| Formula | System | Method | Total energy per atom referenced to zero strain [meV atom⁻¹] | Axial stress under uniaxial loading (tensile positive) [GPa] |
|---|---|---|---|---|
| chalcopyrite CuGaS₂ | -3% strain applied along the [110] axis | DFT (LDA) | 5.791 | -3.417 |